{"formula": "gas-phase dissociative electron attachment e⁻ + SiCl3(NEtMe) → SiCl3 + NEtMe⁻", "xc": "B2GP-PLYP-D3(BJ)//ωB97X-D3(BJ)", "remark": "not checked against measurements", "thermochemical threshold energy at 0 K [eV]": 3.58}
{"formula": "RuBr₄⁺ + O + 2e⁻ channel in electron ionization of gaseous RuOBr₄", "xc": "B2GP-PLYP-D3(BJ)//ωB97X-D3(BJ)", "remark": "not checked against measurements", "thermochemical threshold energy at 0 K [eV]": 12.56}
{"formula": "gas-phase dissociative ionization e⁻ + ZrMeF3 → ZrF3 + CH3⁺ + 2 e⁻", "xc": "ωB97M-V//ωB97X-D3(BJ)", "remark": "not checked against measurements", "thermochemical threshold energy at 0 K [eV]": 12.91}
{"formula": "the gas-phase dissociative ionization e⁻ + TiOBr2 → TiBr2⁺ + O + 2 e⁻", "xc": "CCSD(T)//ωB97X-D3(BJ)", "remark": "not checked against measurements; some of this molecule's thresholds have a large triples correction", "thermochemical threshold energy at 0 K [eV]": 14.82}
{"formula": "gas-phase dissociative electron attachment e⁻ + CHF=CF → CHF + CF⁻", "case": "parent molecule: 1,2-difluorovinyl radical", "xc": "r²SCAN-D4//ωB97X-D3(BJ)", "remark": "not checked against measurements", "thermochemical threshold energy at 0 K [eV]": 4.07}
{"formula": "gas-phase dissociative ionization e⁻ + ZrCl(NMe2)2 → Zr(NMe2)2⁺ + Cl + 2 e⁻", "xc": "B2GP-PLYP-D3(BJ)//ωB97X-D3(BJ)", "remark": "not checked against measurements", "thermochemical threshold energy at 0 K [eV]": 10.87}
{"formula": "gas-phase dissociative ionization e⁻ + MoCp2 → MoCp + Cp⁺ + 2 e⁻", "xc": "PBE0-D3(BJ)//ωB97X-D3(BJ)", "remark": "not checked against measurements", "thermochemical threshold energy at 0 K [eV]": 13.56}
{"formula": "gas-phase dissociative ionization e⁻ + AlMe2(NCO) → AlMe2⁺ + NCO + 2 e⁻", "xc": "r²SCAN-D4//ωB97X-D3(BJ)", "remark": "not checked against measurements", "thermochemical threshold energy at 0 K [eV]": 11.54}
{"formula": "Au(PF₃)⁺ + Cl + 2e⁻ channel in electron ionization of gaseous AuCl(PF₃)", "xc": "ωB97M-V//ωB97X-D3(BJ)", "remark": "not checked against measurements", "thermochemical threshold energy at 0 K [eV]": 11.65}
{"formula": "gas-phase ion-pair formation e⁻ + [AlMe2(OiPr)]2 → AlMe2(OiPr)⁺ + AlMe2(OiPr)⁻ + e⁻", "xc": "PBE0-D3(BJ)//ωB97X-D3(BJ)", "remark": "not checked against measurements", "thermochemical threshold energy at 0 K [eV]": 11.34}
{"formula": "gas-phase dissociative electron attachment e⁻ + Al(CH2SiMe3)Cl2 → AlCl2⁻ + CH2SiMe3", "xc": "PBE0-D3(BJ)//ωB97X-D3(BJ)", "remark": "not checked against measurements", "thermochemical threshold energy at 0 K [eV]": 1.32}
{"formula": "the gas-phase dissociative ionization e⁻ + AlH2(AsH3) → AlH2⁺ + AsH3 + 2 e⁻", "xc": "PBE0-D3(BJ)//ωB97X-D3(BJ)", "remark": "not checked against measurements", "thermochemical threshold energy at 0 K [eV]": 7.75}